Simulation summary

Compound	Space group	Case	Functional	Remark	Average in-plane stress (σxx + σyy)/2 (tensile > 0) [GPa]
B2 MgAg	Pm-3m	+1.5% biaxial strain in the (001) plane	PBEsol	doubtful: the k-mesh, or the interpolation on it, may be too coarse	1.027
wurtzite GaN	P63mc	+1.5% biaxial strain in the (0001) plane	PBEsol	doubtful	5.766
zinc-blende SZn	-	+0.8% biaxial strain in the (001) plane	PBEsol	doubtful	0.516
cubic F6NaP	Fm-3m, cubic	+4.5% biaxial strain in the (001) plane, other dimensions held	PBEsol	-	1.737
tetragonal O3PbTi	P4mm, tetragonal	+1.6% biaxial strain in the (001) plane	PBEsol	doubtful	2.463
ThCr2Si2-type BaCu2S2	-	-3% biaxial strain in the (001) plane	PBEsol	doubtful	-4.721
zinc-blende ZnSe	F-43m	+2.4% biaxial strain in the (001) plane	PBE	doubtful	1.716
CuAu-ordered GaAlN2	P-4m2	+1% biaxial strain in the (001) plane	PBEsol	doubtful	2.466
TeZn	-	+1% biaxial strain in the (001) plane	PBEsol	doubtful	0.533
tetragonal ordered Ga0.5Al0.5P	P-4m2, tetragonal	+2% biaxial strain in the (001) plane, other dimensions held	PBEsol	doubtful	3.587